Calculated properties

Crystal	Space group	Case	Functional	Remark	Lowest optical phonon at the zone centre (negative if imaginary) [cm⁻¹]
Co₂PtSc	P4/mmm	-	SevenNet-0 (machine-learned potential)	doubtful: it relaxed to a cell whose proportions differ from the given one's by over 8%	63.22
Li5CoSeO2	P4/mmm	-	MACE-MPA-0 (machine-learned potential)	-	123.2
C₃H₉Br₂IS	C2/c	at 2 GPa	PET-MAD-S 1.6 (machine-learned potential)	-	23.27
LiTiRhSn	F-43m	-	DFT (LDA)	-	193.4